Computed values

K$_6$Pb$_2$Pd (R$\bar{3}$m) by DFT-r2SCAN → density 3.43 g cm⁻³, atomization energy per atom 1.81 eV/atom, DOS(E$_F$) 0.328 per eV per atom
ScF (R-3m) by DFT-r2SCAN → density 3.76 g cm⁻³, atomization energy per atom 4.43 eV/atom, DOS(E$_F$) 0.49 per eV per atom
sillenite Bi$_{12}$O$_{20}$Ti by DFT-r2SCAN → density 8.96 g cm⁻³, signed distance to the hull of all other phases (positive above) -8 meV per atom, atomization energy per atom 4.18 eV/atom; vs measured: density 9.1 g/cm³ (sillenite, single crystal, pycnometry)
Cu$_{16}$Se$_{32}$Si$_8$Sr$_7$V (P1) by r2SCANh → density 4.92 g cm⁻³, signed distance to the hull of all other phases (positive above) 52 meV per atom
Re2C (Pbcn) by DFT-r2SCAN → density 17.95 g cm⁻³, signed distance to the hull of all other phases (positive above) 394 meV per atom, atomization energy per atom 7.26 eV/atom, DOS(E$_F$) 0.50 per eV per atom
NaBaMn4As4 (Cmmm) by DFT-r2SCAN → density 5.06 g cm⁻³, signed distance to the hull of all other phases (positive above) 31 meV per atom, atomization energy per atom 3.51 eV/atom, DOS(E$_F$) 0.41 per eV per atom
C$_2$CaO$_6$Rb$_2$ (R$\bar{3}$m) by DFT-r2SCAN → density 3.41 g cm⁻³, signed distance to the hull of all other phases (positive above) -23 meV per atom, atomization energy per atom 5.42 eV/atom
Mn$_{12}$P$_7$Sm$_2$ (P$\bar{6}$) by DFT-r2SCAN → density 6.41 g cm⁻³, signed distance to the hull of all other phases (positive above) -7 meV per atom, DOS(E$_F$) 0.51 per eV per atom
SrMn3Al9 (C2/m) by DFT-r2SCAN → density 3.81 g cm⁻³, signed distance to the hull of all other phases (positive above) 31 meV per atom, atomization energy per atom 3.61 eV/atom, DOS(E$_F$) 0.38 per eV per atom
1T-iron(II) iodide by r2SCAN+rVV10 → density 5.39 g cm⁻³, signed distance to the hull of all other phases (positive above) 43 meV per atom, atomization energy per atom 2.89 eV/atom; vs measured: density 5.32 g/cm³, cohesive energy 2.47 eV per atom (heats of formation)
B$_2$Ta$_3$ (P4/mbm) by DFT-PBEsol → density 15.14 g cm⁻³, signed distance to the hull of all other phases (positive above) -23 meV per atom, DOS(E$_F$) 0.26 per eV per atom; vs measured: density 15.01 g/cm³ (D5a, tetragonal)
Ruddlesden-Popper F$_7$K$_3$Zn$_2$ by r2SCAN+rVV10 → density 3.72 g cm⁻³, signed distance to the hull of all other phases (positive above) -1 meV per atom, atomization energy per atom 3.93 eV/atom
GaLuO$_3$ (P6$_3$cm) by DFT-r2SCAN → density 8.17 g cm⁻³, signed distance to the hull of all other phases (positive above) 14 meV per atom, atomization energy per atom 6.08 eV/atom; vs measured: GaLuO3 (phase not stated): density 8.8 g/cm³
beta-Mn-type Al$_2$CMo$_3$ by DFT-r2SCAN → density 7.31 g cm⁻³, signed distance to the hull of all other phases (positive above) 60 meV per atom, atomization energy per atom 5.48 eV/atom, DOS(E$_F$) 0.61 per eV per atom
CuS$_4$Ta$_2$ (Pmc2$_1$) by DFT-r2SCAN → density 7.24 g cm⁻³, signed distance to the hull of all other phases (positive above) -1 meV per atom, atomization energy per atom 5.61 eV/atom, DOS(E$_F$) 0.30 per eV per atom
BiLa$_{17}$O$_{36}$Sc$_6$ (P1) by DFT-HSE06 → density 5.77 g cm⁻³, signed distance to the hull of all other phases (positive above) 40 meV per atom